Simulation summary

| compound | space group | theory | intensity reflection coefficient at 450 nm [%] | intensity reflection coefficient at 550 nm [%] | intensity reflection coefficient at 633 nm [%] | intensity reflection coefficient at 650 nm [%] |
|---|---|---|---|---|---|---|
| Sc6SbAs2Te3 | C2/m | r2SCAN | 34 | 33 | 33 | 33 |